First-principles data

Ba4PtPdBr2 (P2/m), neutral Pt vacancy, supercell of 32 atoms by N12 => density of states within about 0.4 eV of the Fermi energy 0.559 states/eV per atom
BeCu2SnTe4 (I-4) by r2SCAN => computed largest energy gap near the Fermi level 0.256 eV, computed highest occupied to lowest unoccupied eigenvalue gap 0.256 eV